DFT results

Crystal  Symmetry  Case  Method  Result
Ti  P6_3/mmc  oxygen interstitial at an ⟨a⟩ edge dislocation with {10-10} glide plane, b = 1/3⟨11-20⟩, line direction [0001], slip plane (1-100), one defect per 9.2 Å of dislocation line  PBEsol  shortest bond length of O at the dislocation core 2.06 angstrom; Löwdin charge on O at the dislocation core -0.64 e; distance of the lowest-energy site from the dislocation core centre 6.8 angstrom; excess Voronoi volume of the lowest-energy site, evaluated in the undecorated dislocation core 4.0 %
SiC  F-43m  C-site O at the 30° Si-core Shockley partial, Burgers vector 1/6⟨112⟩, line along ⟨110⟩, glide plane (111), core structure: glide set, with its core atoms paired along the line, one defect per 12.3 Å of line  r²SCAN  nearest-neighbour distance of O in the bulk, charge state +2 2 angstrom; Löwdin atomic charge on O in the bulk (q = +2) -0.68 e